First-principles data

trigonal HfAlGaS₅ (#164) by HSE06 hybrid DFT → calculated bandgap 1.75 eV
Ca3AlN3 (P21/c) by DD-r2SCANH → calculated bandgap 4.28 eV
tetragonal YbLa₂S₄ (#122), temperature: 300 by r2SCAN meta-GGA → largest principal value of the r2SCAN BTE lattice thermal conductivity tensor at room temperature 1.33 W/mK, worst-direction phonon thermal conductivity kph at room temperature (Boltzmann transport, r2SCAN) 1.21 W/mK, ratio of κL in the most conductive direction to that in the least conductive at room temperature (Boltzmann transport, r²SCAN) 1.10, average lattice thermal conductivity κL at room temperature without isotope scattering (Boltzmann transport equation, r2SCAN) 1.29 W/mK, mean relative phonon linewidth at room temperature (BTE, r2SCAN) 2.7 %, r2SCAN BTE coherent share of κ_lat at room temperature 15 %
cubic Tc₂ZrHf (#225) by r2SCAN meta-GGA → density ρ 11.12 g/cm3, formation energy ΔEcp relative to the most competing phases 0 meV per atom, cohesive energy of the solid 6.59 eV per atom, density of states at the Fermi level 0.81 per eV per atom
hexagonal Ag₅Yb (#186) by r2SCAN meta-GGA → formation enthalpy -0.16 eV per atom
tetragonal ZnCuPd₂ (#123) by r2SCAN meta-GGA → bulk modulus K 169 GPa
hexagonal HgCs₆Te₄ (#186) by r2SCAN+rVV10 → modulus of rigidity 5.2 GPa, Young's modulus of elasticity 13.7 GPa
monoclinic B₂O₃ (#5) by r2SCAN+rVV10 → lowest optical phonon frequency ω_opt(Γ) 67 1/cm, frequency of the highest optical mode at the Γ point (LO–TO splitting included) 1579 1/cm
triclinic B₂S₃ (#1), gap: G0W0, wavelength: 589, thickness: 500 by r2SCAN meta-GGA → calculated Kane energy EP of the lowest direct interband transition 1.20 eV
PbIn2Se4 (Cccm) by r2SCAN+rVV10 → calculated direct band gap 2.14 eV
trigonal TiTl₂F₆ (#164) by HSE06 hybrid DFT → calculated bandgap 5.68 eV
trigonal Bi₂NdNa₃ (#164) by PBEsol, fully quasi-harmonic → mean linear thermal expansion coefficient at room temperature (full QHA, PBEsol) 32.8 ×10⁻⁶ K⁻¹